First-principles data

r²SCAN run on Sn_Ga + H near the interface of amorphous HfO₂ on amorphous InGa₃Zn₂O₈, depth in a-InGa₃Zn₂O₈ = 2.6 Å, relative to interface 1 (remark: one site in one model; includes a wider rearrangement of the stack; not checked against measurements) finished: H dissociation energy to interstitial H 4.9 Å into a-InGa₃Zn₂O₈, EF at the VBM of a-InGa₃Zn₂O₈ = 0.28 eV, binding energy (positive if bound) relative to interstitial H 4.9 Å into the amorphous InGa₃Zn₂O₈, Fermi level at the CBM of amorphous InGa₃Zn₂O₈ = 0.28 eV